At the PBE level, a (100)-oriented surface of Cu2Sb-type manganese aluminum germanide (5.8 Å film) shows a mean density of states in a window of roughly ±0.2 eV centred on E_F of 0.754 states/eV per atom, a spin polarisation in the vicinity of the Fermi level of -19.72 % and a maximum spin magnetic moment on a single atom of 2.424 μB.
According to PBEsol, a (110)-oriented surface of FeCoPd (space group I4mm, tetragonal) (3.9 Å film) has a mean density of states in a window of roughly ±0.2 eV centred on E_F of 1.161 states/eV per atom, a spin polarisation in the vicinity of the Fermi level of -70.44 % and a maximum spin magnetic moment on a single atom of 2.997 μB.
At the PBEsol level, a (010)-oriented surface of HfZrNbN3 (space group Imm2, orthorhombic) (4.5 Å film) (remark: doubtful) shows a mean density of states in a window of roughly ±0.2 eV centred on E_F of 0.478 states/eV per atom.
According to PBEsol, a (10-10)-oriented surface of Al2Cu (space group P-3m1, trigonal) (7.4 Å film) has a mean density of states in a window of roughly ±0.2 eV centred on E_F of 0.326 states/eV per atom.
At the PBE level, Ir4ZnAlB4 (space group C2/m, monoclinic) shows a mean density of states in a window of roughly ±0.2 eV centred on E_F of 0.220 states/eV per atom.
At the LDA level, HfSnSe4 (space group P2/m) shows a mean density of states in a window of roughly ±0.2 eV centred on E_F of 0.284 states/eV per atom.
At the WC level, InAlPSb (space group P3m1) shows a mean density of states in a window of roughly ±0.2 eV centred on E_F of 0.094 states/eV per atom.
According to PBE+D3(BJ), a 2D form of TiSnS4 (space group P2/m, monoclinic) (4 layers) (remark: doubtful) has a mean density of states in a window of roughly ±0.2 eV centred on E_F of 0.161 states/eV per atom.
At the LDA level, a (110)-oriented surface of B2 MgAu (11.5 Å film) shows a mean density of states in a window of roughly ±0.2 eV centred on E_F of 0.337 states/eV per atom.
According to PBE, a (0001)-oriented surface of Li3Ga2 (space group R-3m, rhombohedral) (4.6 Å film) has a mean density of states in a window of roughly ±0.2 eV centred on E_F of 0.549 states/eV per atom.
At the optB88-vdW level, a (001)-oriented surface of Fe2CoPd (space group Cmcm, orthorhombic) (4.0 Å film) shows a mean density of states in a window of roughly ±0.2 eV centred on E_F of 0.966 states/eV per atom, a spin polarisation in the vicinity of the Fermi level of -68.49 % and a maximum spin magnetic moment on a single atom of 3.014 μB.
According to PBEsol, a (11-20)-oriented surface of Co3Ge2 (space group P-6m2, hexagonal) (7.8 Å film) has a mean density of states in a window of roughly ±0.2 eV centred on E_F of 1.075 states/eV per atom, a spin polarisation in the vicinity of the Fermi level of -37.11 % and a maximum spin magnetic moment on a single atom of 0.924 μB.
According to r²SCAN, a (010)-oriented surface of PtPdSi2 (space group P21/m, monoclinic) (7.1 Å film) has a mean density of states in a window of roughly ±0.2 eV centred on E_F of 0.343 states/eV per atom.
According to PBEsol, a (100)-oriented surface of ZrTiN2 (space group Pmmn, orthorhombic) (9.3 Å film) has a mean density of states in a window of roughly ±0.2 eV centred on E_F of 0.455 states/eV per atom.
According to PBE, a (001) thin film of nickel monosilicide (about 11 Å thick, with Pt for the outermost Ni) has a mean density of states in a window of roughly ±0.2 eV centred on E_F of 0.332 states/eV per atom.
According to LDA, the (11-20) surface of L11 NiCu (space group R-3m) (4.9 Å film) (remark: doubtful) has a mean density of states in a window of roughly ±0.2 eV centred on E_F of 1.379 states/eV per atom.
According to PBE, a (100) thin film of CdAl2 (about 7 Å thick ({110} on the underlying cubic axes)) has a mean density of states in a window of roughly ±0.2 eV centred on E_F of 0.405 states/eV per atom.
At the PBEsol level, C49-titanium disilicide shows a mean density of states in a window of roughly ±0.2 eV centred on E_F of 0.273 states/eV per atom.
According to r2SCAN+rVV10, a 2D form of vanadium diselenide (space group P-3m1, trigonal) (5 layers) has a mean density of states in a window of roughly ±0.2 eV centred on E_F of 0.775 states/eV per atom.
At the PBE level, a (001)-oriented surface of NaCl-type indium monotelluride (15.7 Å film) shows a mean density of states in a window of roughly ±0.2 eV centred on E_F of 0.475 states/eV per atom.
According to PBEsol, a (001)-oriented surface of η-AuSn4 (space group Ccce, orthorhombic) (9.8 Å film) has a mean density of states in a window of roughly ±0.2 eV centred on E_F of 0.449 states/eV per atom.
At the r²SCAN level, a (010)-oriented surface of Mg3ZnIn2 (space group P-62m, hexagonal) (14.9 Å film) shows a mean density of states in a window of roughly ±0.2 eV centred on E_F of 0.350 states/eV per atom.
At the r2SCAN+rVV10 level, a (100) thin film of W2Ga5 (about 14 Å thick) shows a mean density of states in a window of roughly ±0.2 eV centred on E_F of 0.488 states/eV per atom.
At the PBEsol level, a (11-20)-oriented surface of RuCoAl4 (space group R-3m, rhombohedral) (4.0 Å film) shows a mean density of states in a window of roughly ±0.2 eV centred on E_F of 0.554 states/eV per atom.
At the AM05 level, PdNiGe2 (space group Pmn21, orthorhombic) shows a mean density of states in a window of roughly ±0.2 eV centred on E_F of 0.262 states/eV per atom.
At the vdW-DF-cx level, a (001)-oriented surface of rock-salt scandium phosphide (space group Fm-3m, cubic) (15.8 Å film) shows a mean density of states in a window of roughly ±0.2 eV centred on E_F of 0.131 states/eV per atom.
According to LDA, LiPd2Sn (space group Fm-3m, cubic) has a mean density of states in a window of roughly ±0.2 eV centred on E_F of 0.408 states/eV per atom and a mean Fermi speed of 8.482 10⁵ m/s.
At the PBE level, a (001)-oriented surface of Zr2TaC3 (space group I4/mmm, tetragonal) (13.8 Å film) shows a mean density of states in a window of roughly ±0.2 eV centred on E_F of 0.185 states/eV per atom.
According to PBE, Ta2VW3 (space group Cmmm, orthorhombic) has a mean density of states in a window of roughly ±0.2 eV centred on E_F of 0.763 states/eV per atom.
According to r²SCAN, a (111)-oriented surface of niobium (13.2 Å film) has a mean density of states in a window of roughly ±0.2 eV centred on E_F of 1.198 states/eV per atom.
At the r²SCAN level, a (010)-oriented surface of Li2CrO3 (space group Cc, monoclinic) (12.7 Å film) shows a mean density of states in a window of roughly ±0.2 eV centred on E_F of 0.268 states/eV per atom, a spin polarisation in the vicinity of the Fermi level of 100 % and a maximum spin magnetic moment on a single atom of 2.145 μB.
According to LDA, WMo (space group Cmme, orthorhombic) has a mean density of states in a window of roughly ±0.2 eV centred on E_F of 0.529 states/eV per atom and a mean Fermi speed of 7.537 10⁵ m/s.